DFT results

Q: What does r²SCAN+rVV10 give for the reaction GeH3CH3(g) → GeH2CH3* + H* (dissociative adsorption) at two bonded surface atoms (bare Si and bare Si) on H-terminated Si(110) except at the reaction site (cell cross-section 1.25 nm² parallel to the surface)?
A: The length of the new Ge-Si bond in the product is 2.41 Å and the length of the new H-Si bond in the product is 1.50 Å.